Simulation summary

With GFN1-xTB (tight binding), we obtain for a nanosheet of Mo₂WSeS₅ (remark: doubtful: the cell and its end members may not have kept one structure) an energy of mixing from Mo3SeS5 and W3SeS5 as such sheets of -3.214 meV/atom.